EAM (force field) gives AgAuCu3 (space group C2/c, monoclinic) a polycrystalline transverse sound velocity of 1.449 km s⁻¹ and a Debye temperature from elastic constants of 201.6 K. DD-RSH-CAM gives Bi4Cl4OSSe2 (space group Cm, monoclinic) (+3% uniaxial deformation along [001]) a calculated band gap E_g of 2.38 eV.